With r²SCAN, we obtain for a neutral K vacancy (6-fold site) in potassium hexachlorocadmate (R-3c) (44 atoms per supercell, pure elements as reference) a formation energy E<sub>f</sub> of 5.46 eV.
With GGA-PBEsol, we obtain for a neutral As vacancy (site 1 of 2) in Al<sub>2</sub>AsSb (P3m1) (32 atoms per supercell, pure elements as reference) a formation energy E<sub>f</sub> of 3.39 eV.
With PET-OMat-S (machine-learned potential), we obtain for a neutral Sn vacancy in SnGa<sub>2</sub>MgO<sub>6</sub> (P-3m1) (40 atoms per supercell, pure elements as reference) (remark: doubtful: it relaxed to a cell whose proportions differ from the given one's by over 8%) a formation energy E<sub>f</sub> of 9.72 eV.
With GGA-PBEsol, we obtain for a neutral Ni vacancy (next to 3 As and 2 O) in NiAsO<sub>2</sub> (P1) (32 atoms per supercell, pure elements as reference) (remark: not the ground state; doubtful) a formation energy E<sub>f</sub> of 0.24 eV.
With r²SCAN, we obtain for a neutral Se vacancy (site 3 of 4) in SnPb<sub>7</sub>Se<sub>8</sub> (P-1) (32 atoms per supercell, pure elements as reference) (remark: doubtful) a formation energy E<sub>f</sub> of 2.51 eV.
Calculations on neutral antisite Pt on the Rh sublattice in PtRhMo<sub>2</sub> (Pmm2) (32 atoms per supercell, pure elements as reference) with PET-OMAD-S (machine-learned potential) yield a formation energy E<sub>f</sub> of -0.33 eV.
Calculations on a neutral Se vacancy (6-fold site) in Y<sub>6</sub>CaSe<sub>8</sub> (Fm-3m) (60 atoms per supercell, pure elements as reference) with vdW-DF-C09 (remark: doubtful: it includes the strain energy of another functional's geometry) yield a formation energy E<sub>f</sub> of 4.23 eV.
With PET-OMat-S (machine-learned potential), we obtain for neutral antisite Sn on the Ni sublattice (site 3 of 4) in SnNi<sub>8</sub>La<sub>3</sub> (Cm) (36 atoms per supercell, pure elements as reference) a formation energy E<sub>f</sub> of 0.32 eV.
With r²SCAN, we obtain for neutral interstitial O in beta-Bi<sub>2</sub>Rh (Bi-rich case, periodic cell with 24 atoms) a formation energy E<sub>f</sub> of -0.42 eV.
Calculations on a neutral H vacancy in RbK2H2F (I4/mmm) (30-atom cell, from the pure elements) with GGA-PBEsol yield a formation energy E<sub>f</sub> of 1.05 eV.
Calculations on a neutral F vacancy in AuCaF<sub>4</sub> (I4/mcm) (24 atoms per supercell, pure elements as reference) with r²SCAN+D3(BJ)-ATM+SOC yield a formation energy E<sub>f</sub> of 2.57 eV.
Calculations on a neutral Al vacancy in AlRuSr<sub>2</sub>O<sub>6</sub> (Fm-3m) (40 atoms per supercell, pure elements as reference) with MACE-MPA-0 (machine-learned potential) (remark: not the ground state) yield a formation energy E<sub>f</sub> of 8.00 eV.
Calculations on a neutral Ga vacancy (site 4 of 4) in Ga2Al2N3As (Cm) (32-atom cell, from the pure elements) with GGA-PBEsol (remark: doubtful: it relaxed to a cell whose proportions differ from the given one's by over 8%) yield a formation energy E<sub>f</sub> of -0.04 eV.
With optB88-vdW, we obtain for a neutral Mo vacancy (next to 4 Ta and 4 W) in Mo<sub>4</sub>W<sub>2</sub>Ta<sub>3</sub> (P-3m1) (36 atoms per supercell, pure elements as reference) (remark: doubtful: it includes the strain energy of another functional's geometry) a formation energy E<sub>f</sub> of 3.46 eV.
Calculations on a neutral Te vacancy (4-fold site) in Bi<sub>2</sub>Sr<sub>2</sub>O<sub>2</sub>Te<sub>3</sub> (C2/m) (27 atoms per supercell, pure elements as reference) with r²SCAN yield a formation energy E<sub>f</sub> of 1.88 eV.
With r²SCAN, we obtain for neutral interstitial Li in AuRb<sub>2</sub>Cl (R-3m) (28 atoms per supercell, pure elements as reference) (remark: doubtful) a formation energy E<sub>f</sub> of 0.27 eV.
Calculations on neutral antisite Ge on the P sublattice (site 2 of 3) in CuGe<sub>2</sub>P<sub>3</sub> (Cc) (36 atoms per supercell, pure elements as reference) with HSE (remark: doubtful: it includes the strain energy of another functional's geometry) yield a formation energy E<sub>f</sub> of 0.99 eV.
With r²SCAN, we obtain for a neutral S vacancy (site 1 of 3) in MgBaSiS<sub>4</sub> (P2<sub>1</sub>/m) (28 atoms per supercell, pure elements as reference) a formation energy E<sub>f</sub> of 2.53 eV.
With vdW-DF-C09, we obtain for a neutral Y vacancy (next to 1 Au and 1 O) in GaAuY<sub>4</sub>O (P2<sub>1</sub>/m) (28 atoms per supercell, pure elements as reference) (remark: doubtful: it includes the strain energy of another functional's geometry) a formation energy E<sub>f</sub> of 3.32 eV.
Calculations on a neutral O vacancy (site 7 of 8) in NbTaAl<sub>2</sub>O<sub>8</sub> (Cm) (36 atoms per supercell, pure elements as reference) with GGA-PBEsol yield a formation energy E<sub>f</sub> of 6.58 eV.
With r²SCAN, we obtain for neutral interstitial Cu in HgCdS<sub>2</sub> (I-42d) (32 atoms per supercell, pure elements as reference) a formation energy E<sub>f</sub> of 1.33 eV.
Calculations on a neutral Al-on-In antisite (site 1 of 3) in In3Al5PAs7 (R3m) (48-atom cell, from the pure elements) with OFR2 (remark: doubtful: it includes the strain energy of another functional's geometry) yield a formation energy E<sub>f</sub> of -0.60 eV.
Calculations on a neutral Cd vacancy (site 3 of 3) in Zn<sub>4</sub>Cd<sub>3</sub>S<sub>4</sub>Se<sub>3</sub> (R3m) (42 atoms per supercell, pure elements as reference) with MACE-MPA-0 (machine-learned potential) yield a formation energy E<sub>f</sub> of 2.71 eV.
With rVV10, we obtain for neutral antisite S on the Se sublattice in Sn<sub>5</sub>S<sub>8</sub>Se<sub>2</sub> (P-3m1) (45 atoms per supercell, pure elements as reference) a formation energy E<sub>f</sub> of -0.37 eV.